Computed values

scalar-relativistic ωB97M-V predicts that an isolated neutral N–Ge atom pair (lowest-energy state found, classical scattering from the repulsive branch, as a function of c.m. collision energy) (remark: not checked against measurements) has an elastic momentum-transfer cross section Q$_{m}$ at 100 eV of 2.31 Å², an elastic momentum-transfer cross section Q$_{m}$ at 300 eV of 1.29 Å², an elastic momentum-transfer cross section Q$_{m}$ at 1000 eV of 0.608 Å² and an elastic momentum-transfer cross section Q$_{m}$ at 3000 eV of 0.267 Å².

DD-PBE0 gives O interstitial in amorphous Ga-Zn-O (Ga:Zn = 1:1) (at a site where it rests at charge 0 as a peroxide ion, with O bonded to Zn at 1.99 Å, Ga at 2.01 Å, and O bonded to Ga at 1.89 Å) (remark: a learned potential made the glass; not checked against measurements, and a related check on crystals missed; one site in one model; includes a lasting rearrangement of the glass) a (0/2-) defect level below the bottom of the conduction band of 1.85 eV and a (0/2-) defect level above the top of the valence band of 2.34 eV.

optB88-vdW//rev-vdW-DF2 gives CH$_{2}$CCHCCH$_{2}$/θ-CuAl$_{2}$(001) (Al-terminated) (remark: the same calculation in rev-vdW-DF2 missed its lab check) a formation energy w.r.t. CH$_{4}$(g) + H$_{2}$(g) of 4.96 eV.

harmonic transition-state theory on rev-vdW-DF2 predicts that the surface step Ni(PF$_{3}$)(ads) → Ni(ads) + PF$_{3}$(ads) on NiSi$_{2}$(111) with Si termination (remark: this method missed its lab check on barriers) has a log10 of the forward rate constant in s⁻¹ at 200 °C of 1.4, a log10 of the forward rate constant in s⁻¹ at 300 °C of 3.5, a log10 of the forward rate constant in s⁻¹ at 400 °C of 5.1 and a log10 of the reverse reaction rate per site in s⁻¹ at unit coverages and 300 °C of 11.7.

harmonic transition-state theory on optB88-vdW//rev-vdW-DF2 predicts that scission of surface-bound CHCCCHCC into surface-bound CCCHCC and CH on Ru(10$\bar{1}$1) (remark: the same calculation in rev-vdW-DF2 missed its lab check on barriers; no saddle, as the path falls straight to the products) has a log10 of the forward rate constant in s⁻¹ at 200 °C of 1.4, a log10 of the forward rate constant in s⁻¹ at 300 °C of 3.4, a log10 of the forward rate constant in s⁻¹ at 400 °C of 4.8 and a log10 of the reverse reaction rate per site in s⁻¹ at unit coverages and 300 °C of -0.8.

HSE06 predicts that a copper atom occupying a silicon lattice site in zinc-blende Si$_{0.5}$Ge$_{0.5}$ (an ordered alloy, charge -2, spin 1/2, about Cs symmetry, nucleus: Si with 4 Ge at 2.39 to 2.41 Å, 5.96 Å from the atom with the most spin) (remark: the isotropic part lacks core polarization) has a smallest-magnitude principal value of the ²⁹Si hyperfine tensor of -7.17 MHz, a ²⁹Si hyperfine parameter A$_{2}$ (principal values ordered by magnitude) of -7.35 MHz and a ²⁹Si HF tensor principal value A$_{ii}$ (largest in magnitude) of -13.3 MHz.

binary-encounter-Bethe (BEB) theory on Hartree-Fock orbitals with an ωB97M-V threshold gives gaseous GeF(OH)3 (name: fluorotrihydroxygermane) (remark: not checked against measurements) a total electron-impact ionization cross section at the peak of 8.30 Å² and a position of the maximum in the electron ionisation cross-section of 101 eV.

transition-state theory on rev-vdW-DF2//r²SCAN+rVV10 gives the reaction [C4H10O3Si]H* + RuO4 → [C4H10O3Si]ORuO2(OH)* at a full inhibitor layer of butyltrihydroxysilane (bound by Si(nBu)(OH)3 + NH2* → SiC4H11O3* + NH3; 3.4 per nm²) on a-Si$_{3}$N$_{4}$ with an areal density of 4.3 per nm² for NH$_{2}$ and 4.3 per nm² for NH (cell footprint 1.16 nm², gas pressure set to 10 Pa) (remark: not checked against measurements; its edge-sharing tetrahedra may be unusually reactive; one patch of a glass that a learned potential made; the slab has a lower form; with estimated vibrations) a lg(r$_{net}$ / s⁻¹) per site, competing pathways excluded, T = 150 °C of -5.1, a lg(r$_{net}$ / s⁻¹) per site, competing pathways excluded, T = 250 °C of -4.0 and a lg(r$_{net}$ / s⁻¹) per site, competing pathways excluded, T = 350 °C of -4.5.